formula & space group & case & theory & result \\
\hline
Co$_{2}$PtCu$_{2}$ & Immm & (110)-oriented surface, slab thickness = 6.3 Å & MACE-MPA-0 (machine-learned potential) & surface energy γ 1.53 J/m² \\
skutterudite YRu$_{4}$P$_{12}$ & - & P-site Cl, on 1 of 24 sublattice sites & HISS & DOS near E$_{F}$ (about ±0.4 eV) 0.074 states/eV per atom \\
BaCa$_{2}$Ti$_{2}$H$_{14}$ & I4/mmm & neutral H vacancy (2-fold site), supercell size: 38 atoms & DFT-HSE06 & theoretical largest E$_{g}$ near the Fermi energy 1.516 eV; theoretical energy gap between occupied and unoccupied states 1.516 eV; net spin magnetization integrated over the cell 1 Bohr magnetons; largest single-site spin moment (m$_{max}$) 0.522 Bohr magnetons \\
Ca$_{2}$Hf$_{3}$O$_{8}$ & C2/m & (100)-oriented surface, slab thickness = 5.2 Å & DFT (LDA) & electron affinity χ 1.02 eV \\